Calculated properties

| formula | symmetry | theory | result |
|---|---|---|---|
| MnTa$_{2}$Te$_{4}$ | C2/m | r²SCAN | nearest-neighbour Mn–Te distance 2.76 Å; nearest-neighbour Ta–Te distance 2.77 Å |
| Ti$_{7}$Al$_{6}$ | R$\bar{3}$m | r²SCAN | Ti–Ti nearest-neighbor distance 2.33 Å; Al–Al nearest-neighbor distance 2.57 Å; nearest-neighbour Ti–Al distance 2.65 Å |
| Cs$_{2}$AmCl$_{4}$ | I4/mmm | r2SCAN+rVV10 | nearest-neighbour Am–Cl distance 2.77 Å; nearest-neighbour Cs–Cl distance 3.36 Å |
| Ag$_{6}$CrF$_{12}$ | R$\bar{3}$ | r²SCAN | nearest-neighbour Cr–F distance 1.88 Å; nearest-neighbour Ag–F distance 2.15 Å |
| Ca$_{5}$Sb$_{2}$Te$_{2}$ | Cmce | r2SCAN+rVV10 | nearest-neighbour Ca–Sb distance 3.06 Å; nearest-neighbour Ca–Te distance 3.15 Å |
| SnHCl$_{3}$ | P2$_{1}$/c | r2SCAN+rVV10 | nearest-neighbour H–Cl distance 1.30 Å; nearest-neighbour Sn–Cl distance 2.56 Å |
| NiPd$_{6}$Cu | C2/m | r²SCAN | nearest-neighbour Ni–Pd distance 2.67 Å; Pd–Pd nearest-neighbor distance 2.69 Å; nearest-neighbour Pd–Cu distance 2.70 Å |
| K3SmEr2O6 | C2/m | r²SCAN | nearest-neighbour Er–O distance 2.28 Å; nearest-neighbour Sm–O distance 2.36 Å; nearest-neighbour K–O distance 2.74 Å |